- the reaction Ru(C6H6)(chd)* → Ru(cyclo[CH2CHCHCHCHCH])(C6H6)* + H* on Ru(0001) precovered with 7.5 H per nm², 1.59 nm² cell, chd: 1,3-cyclohexadiene: optB88-vdW//rev-vdW-DF2 (remark: the same calculation in rev-vdW-DF2 missed its lab check on clean surfaces' barriers) activation energy from the adsorbed reactant 1.13 eV, change in apparent activation energy relative to the clean surface, both measured from the gas phase 0.10 eV
- W5Si3 (I4/mcm), site-exchange disorder, long-range atomic order 0.76, ordered limit 1, random limit 0: DFT (PBEsol) typical nearest-neighbor distance d(Si–Si) 2.52 Å, typical distance d(Si–W) to the closest W atom 2.51 Å, typical nearest-neighbor distance d(W–W) 2.66 Å
- gas-phase dissociative electron attachment e⁻ + CdMe2 → CdMe + CH3⁻: PBE0-D3(BJ)//ωB97X-D3(BJ) (remark: not checked against measurements) reaction threshold energy from thermochemistry at 0 K 2.66 eV
- adsorbate-free Cu(100) surface, ordered monolayer of the thiol C8H18S (R-SH → RS* + ½ H2, R = octyl), surface density 5.26 molecules per nm², 2 in each cell: BEEF-vdW on rev-vdW-DF2 geometries (remark: not checked against measurements; without the metal adatoms that real thiolates bind) energy change per molecule on reaction of the gas with the uncoated surface (negative if energy is released) -1.36 eV
- CaAl2 (Fd-3m), Ca-rich by 0.2 at.%: RPBE + dilute-defect thermodynamics (remark: the same calculation in r2SCAN missed its lab check on diffusion in compounds) effective activation energy for Al vacancy-mediated diffusion at 300 °C (formation + migration) 1.37 eV, effective activation energy for Ca vacancy-mediated diffusion at 300 °C (formation + migration) 3.06 eV, Q_eff (300 °C, Al antisite-vacancy pair, formation + migration) 6.29 eV, Q_eff (300 °C, Ca antisite-vacancy pair, formation + migration) 1.33 eV, effective activation energy for divacancy-mediated diffusion at 300 °C (formation + migration) 3.60 eV, apparent activation energy for interstitial-mediated diffusion at 300 °C, Al interstitial, formation plus migration 3.42 eV
- alpha-quartz SiO2, C_i center, charge 0, C1 symmetry, local vibrational mode: the highest of 2, mainly a stretch of O-C: PBEsol at r²SCAN's lattice (remark: its lab check passed, but had no case like this) harm. freq. 1640 cm⁻¹
- bare Rh(111), O atom (in C6H5CoO; bonded to C, and to Rh of the surface) of the adsorbed product of the step CoCp(CO)2 → Co(C5H5)(CO)* + CO*, coverage 1.01 per nm²: RPBE ΔSCF on r²SCAN+rVV10 geometries (remark: its lab check passed, but had no case like this; the product may have lower forms) BE(O 1s) relative to the Fermi edge with single-line experimental calibration 530.74 eV
- InGaZnO4 with an amorphous structure, O atom (neighbours Ga at 1.90 Å (which has 4 O), In at 2.12 Å (5 O), In at 2.30 Å (5 O), In at 2.59 Å (6 O); 3.93 Å from the defect) at an O vacancy (charge +2; the missing O was bonded to 1 In, 1 Ga and 1 Zn; nearest metals In at 2.2 Å, Ga at 2.4 Å, Zn at 2.7 Å, Zn at 2.8 Å and In at 3.2 Å): r²SCAN with a full core hole (remark: such values missed their lab check; a learned potential made the glass) O K-edge absorption onset shift relative to the same atom without the defect 0.25 eV, centre-of-gravity shift of the O K-edge absorption spectrum with respect to the same atom in the defect-free cell -0.56 eV
- diamond cubic Si (Fd-3m), N on Si's site next to Sn on Si's site, charge 0, spin 1/2, about C3v symmetry, nucleus: N with 3 Si at 1.86 to 1.87 Å, part of the defect, 2.84 Å from the atom with the most spin: DD-PBE0 on HSE06 geometries ¹⁴N isotropic hyperfine coupling constant 82.6 MHz, nitrogen-14 anisotropic hyperfine parameter (A∥ − a)/2 3.38 MHz, ¹⁴N nuclear quadrupole coupling constant -2.29 MHz, site spin magnetisation (Voronoi-cell integration) 0.115 electrons
- amorphous MgSiO3, reaction Mg-O + H2O → Mg-OH + H-O of one molecule with one Mg-O bond, at one 1.91 Å bond picked for a low transition state, with the attacked Mg bonded to 5 O, and the leaving O to 1 Si and 2 Mg at angles of 88° and 170° to the bond: r²SCAN on r²SCAN+rVV10 geometries (remark: barely checked against measurements; a learned potential made the glass; other bonds change too; probably about 0.2 eV too low, to judge by coupled cluster on molecules; the search is unsure in glasses with a metal; the attacked bond doesn't fully break) transition state energy ETS (referenced to the free gas and pristine glass) -0.63 eV
- indium zinc oxide (amorphous, 2 In per 1 Zn), Zn atom (bonded to 4 O; 3.13 Å from the defect) at interstitial H (charge +1; as a hydroxyl; nearest metals Zn at 2.4 Å, Zn at 2.5 Å, In at 2.6 Å, In at 2.7 Å and In at 2.9 Å): DFT (r2SCAN) (remark: not checked against measurements; a learned potential made the glass; without the cell's charged background, about 0.2 eV higher per unit of positive charge; with the core hole its sign may differ) initial-state contribution to the Zn 1s binding energy shift from the average over Zn atoms in the defect-free film -0.03 eV, change in the atom's initial-state Zn 1s binding energy on introducing the defect 0.03 eV
- indium zinc oxide (amorphous, 1 In per 3 Zn), O atom (bonded to 4 Zn; 3.13 Å from the defect) at an O vacancy holding one H (charge -1; as H on metal; the missing O was bonded to 1 In and 3 Zn; nearest metals In at 1.4 Å, Zn at 1.8 Å, Zn at 2.1 Å, Zn at 2.7 Å and Zn at 3.3 Å): LAK on r²SCAN geometries (remark: such values missed their lab check; a learned potential made the glass; it may ionize in a larger cell; metals trap two of the electrons, and in HSE06 such forms are almost never as stable as charge +1) C_Q(¹⁷O) -2.14 MHz
- the aqueous oxidation of the Si-Si bond of Si(SiH3)(OH)F-SiH3 (a cluster model of silicon) by peracetic acid, 3 further explicit waters, etchant at 1 mol/L, multistep oxidation: r²SCAN-D4/SMD//B3LYP-D4 (remark: this method missed its lab check; the change with temperature is unreliable) decadic logarithm of the Eyring–Polanyi rate per bond in s⁻¹ at 80 °C with etchant at 1 mol dm⁻³ 6.2
- process LaFCl2(g) + e⁻ → LaFCl(g) + Cl⁺(g) + 2e⁻: PBE0-D3(BJ)//ωB97X-D3(BJ) (remark: not checked against measurements) reaction threshold energy from thermochemistry at 0 K 18.23 eV
- wurtzite ZnO (P63mc), In_Zn–V_Zn pair, charge 0, spin 1/2, about C1 symmetry, nucleus: O with 3 Zn at 2.00 to 2.01 Å, with the most spin: hybrid DFT (HSE06) PAW-sphere p spin population of the atom 0.686 electrons
- O on Sn's site in free-standing monolayer SnO: hybrid DFT (HSE06) highest thermodynamically stable charge state 1 e, minimum stable defect charge q_min -2 e